Computed values

r²SCAN predicts that orthorhombic Sc4Pt7Si2 (Pbam, no. 55) has an elastic constant (C44) of 99.4 GPa, an elastic constant (C55) of 94.6 GPa and an elastic constant (C66) of 87.6 GPa.